Calculated properties

Q: What does r²SCAN give for a (110)-oriented Hf₃Pd₅ surface (space group P4/mmm) (12.0 Å slab)?
A: The E_vac − EF is 4.17 eV.